DFT results

At the DFT (r2SCAN) level, an In atom (bonded to 5 O; to 6 O without the defect; 2.49 Å from the defect) at an O vacancy holding two H (charge 0; as two H on metals; the missing O was bonded to 1 In, 1 Ga and 1 Zn; nearest metals Ga at 1.9 Å, Zn at 2.3 Å, In at 2.5 Å, Ga at 2.8 Å and Ga at 3.1 Å) in InGaZnO₄ in the amorphous state (remark: not checked against measurements; a learned potential made the glass; includes a lasting rearrangement of the glass; with the core hole its sign may differ) shows an initial-state In 1s binding energy relative to the average for indium in the defect-free film of 0.41 eV and an initial-state In 1s core-level shift (CLS) from the same atom's binding energy in the pristine structure of 0.37 eV.